tungsten carbide (WC) [P6₃/mmc], (101̄0) slab, t_film = 12.6 Å by WC → D(E) averaged from about 0.2 eV below to about 0.2 eV above E_F 0.324 states/eV per atom
(110)-oriented PtNiGeSi surface [P4mm], t_film = 7.0 Å by GGA-PBEsol (remark: doubtful) → D(E) averaged from about 0.2 eV below to about 0.2 eV above E_F 0.273 states/eV per atom
ferrite (iron), (001) slab, t_film = 4.2 Å by GGA-PBEsol → D(E) averaged from about 0.2 eV below to about 0.2 eV above E_F 1.146 states/eV per atom, spin polarisation near the Fermi level -71.42 %, maximum site-projected spin moment 3.140 μ_B
AuCd, (11-20) film, about 8 Å thick, with Tl for the outermost Cd by PBE+D4 (remark: doubtful) → D(E) averaged from about 0.2 eV below to about 0.2 eV above E_F 0.455 states/eV per atom
CuAuSn [I4/mmm] by r²SCAN → D(E) averaged from about 0.2 eV below to about 0.2 eV above E_F 0.277 states/eV per atom
CoNiSi2 [P4/mmm], (110) surface, 11.8 Å film by GGA-PBEsol → D(E) averaged from about 0.2 eV below to about 0.2 eV above E_F 0.570 states/eV per atom
(001)-oriented rock-salt yttrium antimonide surface, t_film = 18.6 Å by LDA → D(E) averaged from about 0.2 eV below to about 0.2 eV above E_F 0.122 states/eV per atom
(110)-oriented ordered Zr₀.₅Hf₀.₅N surface [P4/mmm], t_film = 6.8 Å by GGA-PBEsol → D(E) averaged from about 0.2 eV below to about 0.2 eV above E_F 0.352 states/eV per atom
(110)-oriented Hf₂Ni₃Si₄ surface [Cmce], t_film = 7.2 Å by r²SCAN → D(E) averaged from about 0.2 eV below to about 0.2 eV above E_F 0.453 states/eV per atom
niobium (Nb), film with its surfaces parallel to the (001) planes, approx. thickness 10 Å, Ti instead of the outermost Nb by GGA-PBEsol → D(E) averaged from about 0.2 eV below to about 0.2 eV above E_F 1.291 states/eV per atom
MoPI [P6₃mc], 2D form, 2L by LDA → D(E) averaged from about 0.2 eV below to about 0.2 eV above E_F 0.489 states/eV per atom
(100)-oriented D022 tantalum trialuminide surface, t_film = 15.3 Å by RPBE → D(E) averaged from about 0.2 eV below to about 0.2 eV above E_F 0.325 states/eV per atom